r2SCAN+rVV10 gives a (301)-oriented surface of rutile GeO2 [#136] an ionization energy of 7.89 eV.
DFT (r2SCAN) predicts that a (101)-oriented surface of tetragonal SnZnNa2S4 has a specific surface energy of 0.44 J m-2.
DD-r2SCANH with spin-orbit coupling predicts that tetragonal Ga2Ba4NaB8O18Br3 [#102] has a calculated bandgap of 6.39 eV.
r2SCAN+rVV10 predicts that K2Tc3S6 [C2/c] (elements: metals) has a minimum swap energy ΔE_swap over pairs of unlike atoms of 6.04 eV.
DFT (r2SCAN) gives Nb36IrSi23 [Pmm2] a density of 7.26 g/cm3, a formation energy with respect to competing phases of 44 meV per atom, a cohesion energy of 6.46 eV/atom and a density of states at the Fermi level of 0.55 per eV per atom.
DFT (r2SCAN) gives triclinic MnCd16Si15N32 [#1] a modulus of elasticity in shear of 84 GPa and an elastic modulus (E) of 219 GPa.
r2SCAN+rVV10 gives rock-salt HoSb (spin polarisation off) an enthalpy of formation of -1.37 eV/atom.
DFT (r2SCAN) gives Zr3Ta3N [Fd-3m] an enthalpy of formation of -0.51 eV/atom.
DFT (r2SCAN) predicts that a (011)-oriented surface of orthorhombic CsAsTeO6 [#74] has a specific surface energy of 0.72 J m-2.
r2SCAN+rVV10 predicts that orthorhombic SnBr2 [#62] has a net spin moment of 0.00 μB per atom.
DFT (r2SCAN) gives MgO2 [Pa-3] (remark: without LO-TO splitting) a highest optical phonon frequency at Γ of 909 cm^-1.
DFT (r2SCAN) gives triclinic Bi2Cs2O5 [#1] an average volume per atom of 22.8 A^3/atom.
DFT (r2SCAN) predicts that the F_i defect in zircon (ZrSiO4) has a F binding energy (one added atom) of -1.22 eV, a ΔV on adding one F atom of 3.5 Å3 and a F-induced change in net cell magnetic moment (one atom added) of 1 μ_B.
DFT (r2SCAN) gives rhombohedral Ni9MgLu2 [#160] a current spin polarization P (majority minus minority) of 0.00 %, a smallest unscreened plasma frequency for any polarisation direction of 2.33 eV, a highest Drude plasma frequency along any direction of 3.42 eV, a product of bulk resistivity and electron mean free path of 15.1 10⁻¹⁶ Ω m², a resistivity–mean free path product along the most favorable axis of 13.1 10⁻¹⁶ Ω m² and a resistivity × electron MFP, worst axis of 21.8 10⁻¹⁶ Ω m².
r2SCANh gives tetragonal Zn7CaBa8As8F8 [#119] a net spin moment of 0.00 μB per atom.
r2SCAN+rVV10 gives trigonal Pb3Te2Se [#164] a modulus of elasticity in shear of 29 GPa and an elastic modulus (E) of 71 GPa.
DFT (r2SCAN) gives a (312)-oriented surface of tetragonal CuMnZr4 [#97] a specific surface energy of 1.74 J m-2.
r2SCAN+U predicts that orthorhombic MoNbO4 [#65] has an average volume per atom of 12.0 A^3/atom.
r2SCAN+rVV10 predicts that a (10-1)-oriented surface of monoclinic Ga15PtGe4Sb8Te4 [#8] has a specific surface energy of 0.69 J m-2.
DFT (r2SCAN) predicts that a (01-12)-oriented surface of rhombohedral Al2Li3 [#166] has a specific surface energy of 0.87 J m-2.
HSEsol predicts that monoclinic GaIn15Te8S16 [#8] has an enthalpy of formation of -0.58 eV/atom.
DD-RSH-CAM with spin-orbit coupling gives trigonal Sc3AgNa2Se6 [#162] a calculated DD-RSH-CAM minimum direct gap minus fundamental gap of 0.73 eV.
DFT (r2SCAN) predicts that orthorhombic Sr2GeSe4 [#62] has a density of 4.07 g/cm3, a formation energy with respect to competing phases of 16 meV per atom and a cohesion energy of 4.00 eV/atom. In experiments on Sr2GeSe4 (orthorhombic), the density is 4.66 g/cm³ (X-ray density from lattice parameters).
DFT (r2SCAN) predicts that orthorhombic CrBiO3 has a net spin moment of 0.00 μB per atom. Measurements on CrBiO3 (C2/c) find a saturation moment per atom of 0.01 μB (in a saturating field, approximate weak net moment of antiferromagnet, below 120 K).
G0W0 with spin-orbit coupling gives triclinic ScSeS [#2] a calculated bandgap of 2.15 eV.
r2SCAN+rVV10 gives a (103)-oriented surface of tetragonal CdBaAsF [#129] a specific surface energy of 0.77 J m-2.
DFT (r2SCAN) predicts that Ag3Al [Pmmn] has a modulus of elasticity in shear of 24 GPa and an elastic modulus (E) of 66 GPa.
r2SCAN, initial state alone gives orthorhombic CdSiN2 [#33] (element: N) a mean initial-state N 1s core-level binding energy of 394.54 eV and a largest initial-state N 1s core-level shift between any two sites of 0.16 eV.
DFT (r2SCAN) predicts that ScTaGe [P4/nmm] has an enthalpy of formation of -0.67 eV/atom.
DFT (r2SCAN) gives orthorhombic PbAu2P2 [#63] an incompressibility of 92 GPa.
r2SCAN+rVV10 predicts that rhombohedral GaRhBa2 [#160] has a density of 5.12 g/cm3, a formation energy with respect to competing phases of 22 meV per atom, a cohesion energy of 3.79 eV/atom and a density of states at the Fermi level of 0.94 per eV per atom.
G0W0@r2SCAN (with r2SCAN's spin-orbit coupling added) gives rhombohedral CdK4As2 [#166] a calculated lowest direct energy gap at the G0W0 level including spin–orbit interaction of 1.72 eV and a calculated G0W0+SOC direct–fundamental gap difference of 0.00 eV.